crystal  symmetry  functional  remark  result
tetragonal Rb₂KTeH  P4/mmm  PBEsol+D3  -  hole mass (harmonic mean over directions) 0.706 m_e
cubic CsO₄Br  F4̄3m  PBEsol  doubtful  hole mass (harmonic mean over directions) 2.865 m_e
monoclinic KHCl₂  C2/c  PBEsol  doubtful  hole mass (harmonic mean over directions) 1.854 m_e
trigonal Al₃AsSb₂  P3m1  LDA  -  hole mass (harmonic mean over directions) 0.177 m_e
tetragonal MgGa₂GeN₄  I4̄2m  LDA  -  hole mass (harmonic mean over directions) 0.498 m_e
tetragonal Cs₂SrMnI₂Br₄  I4/mmm  LDA+U+SOC  -  hole mass (harmonic mean over directions) 1.137 m_e; largest spin moment on one atom 4.578 μB; largest orbital moment on one atom, in size 0.006 μB
tetragonal potassium sodium vanadium oxide KNa₂VO₈  I4̄2m  LDA+U  -  hole mass (harmonic mean over directions) 3.889 m_e
LuNbS4  P2/c  r2SCAN  -  hole mass (harmonic mean over directions) 0.460 m_e
orthorhombic gallium aluminum arsenide GaAl₂As₃  C222  vdW-DF3-opt2  -  hole mass (harmonic mean over directions) 0.167 m_e
tetragonal titanium tin sulfide TiSnS₄  I4̄  PBEsol  -  hole mass (harmonic mean over directions) 0.782 m_e; shear modulus (Hill average) 9.61 GPa; Young's modulus (Hill average) 23.61 GPa; elastic constant C11 22.02 GPa; elastic constant C12 3.53 GPa
cubic strontium calcium oxide SrCa₃O₄  P4̄3m  PBEsol  doubtful  hole mass (harmonic mean over directions) 3.119 m_e
SrMn2Cl6  P-31m  HSE06  -  hole mass (harmonic mean over directions) 1.852 m_e; shear modulus (Hill average) 13.69 GPa; Young's modulus (Hill average) 36.28 GPa; elastic constant C11 57.69 GPa; elastic constant C12 29.14 GPa; elastic constant C13 25.41 GPa
rhombohedral Pb₃MgS₃Se  R3m  PBEsol  -  hole mass (harmonic mean over directions) 0.182 m_e
monoclinic yttrium silver sulfide YAgS₂  C2/m  LDA  -  hole mass (harmonic mean over directions) 0.429 m_e
trigonal lithium yttrium arsenide Li₃YAs₂  P3̄m1  r2SCAN  -  hole mass (harmonic mean over directions) 0.286 m_e
rhombohedral NaPbSeCl  R3m  PBEsol  -  hole mass (harmonic mean over directions) 0.817 m_e; shear modulus (Hill average) 14.64 GPa; Young's modulus (Hill average) 37.72 GPa; elastic constant C11 52.88 GPa; elastic constant C12 19.54 GPa
monoclinic Ba₅AsP₇  Cm  r2SCAN  -  hole mass (harmonic mean over directions) 0.810 m_e
ScVO4  Cmcm  vdW-DF3-opt1  doubtful  hole mass (harmonic mean over directions) 1.945 m_e
monoclinic B₅P₂AsBi₂  C2  PBEsol  -  hole mass (harmonic mean over directions) 0.306 m_e; shear modulus (Hill average) 107.5 GPa; Young's modulus (Hill average) 250.6 GPa; highest zone-centre vibration of the computed cell 734.5 cm⁻¹; Poisson's ratio (Hill average) 0.165; longitudinal speed of sound in a polycrystal 6.278 km/s
monoclinic Mg₂Zn₂STe₂Se  Pm  PBEsol+D3(BJ)  -  hole mass (harmonic mean over directions) 0.488 m_e; energy of mixing from Mg2Zn2STe3 and Mg2Zn2SSe3 in the Pmm2 structure 3.244 meV/atom
rhombohedral KRbCdSnCl₆  R3  LDA  -  hole mass (harmonic mean over directions) 0.806 m_e; highest zone-centre vibration of the computed cell 266.3 cm⁻¹
rhombohedral Rb₄SSe  R3̄m  HSE06  doubtful  hole mass (harmonic mean over directions) 2.763 m_e
Cs2K2AuCl3  P4/mmm  N12-SX  -  hole mass (harmonic mean over directions) 0.950 m_e; energy of mixing from K4AuCl3 and Cs4AuCl3 in the Pm-3m structure 33.81 meV/atom
RbLi2InBr5Cl  P1  r2SCAN  doubtful  hole mass (harmonic mean over directions) 1.546 m_e